We ran transition-state theory with Eckart tunneling on ωB97M-V//ωB97X-D3(BJ) on the gas-phase formation of Pt(CH2CHCH2)Cl and SiH2ClCH2CHCH2 from Pt(CH2CHCH2)2 and SiH2Cl2 via ligand exchange (remark: not checked against measurements) and found that its decadic logarithm of the reaction rate constant in cm³ per molecule per second at 100 °C in the high-pressure limit is -26.7, its decadic logarithm of the reaction rate constant in cm³ per molecule per second at 200 °C in the high-pressure limit is -24.3, its decadic logarithm of the reaction rate constant in cm³ per molecule per second at 300 °C in the high-pressure limit is -22.7 and its decadic logarithm of the reaction rate constant in cm³ per molecule per second at 400 °C in the high-pressure limit is -21.5.
We ran transition-state theory with Eckart tunneling on ωB97M-V//ωB97X-D3(BJ) on the gas-phase formation of Rh(NH2NH)Cl2 and HCl from RhCl3 and N2H4 by protonolysis (remark: this method missed its lab check on rates; in ωB97M-V at 300 °C it's limited by collisions, so only an upper bound; a ground state's spin is unsure; overstated, as the saddle lies below the reactants) and found that its decadic logarithm of the reaction rate constant in cm³ per molecule per second at 100 °C in the high-pressure limit is -9.4, its decadic logarithm of the reaction rate constant in cm³ per molecule per second at 200 °C in the high-pressure limit is -9.3, its decadic logarithm of the reaction rate constant in cm³ per molecule per second at 300 °C in the high-pressure limit is -9.3 and its decadic logarithm of the reaction rate constant in cm³ per molecule per second at 400 °C in the high-pressure limit is -9.2.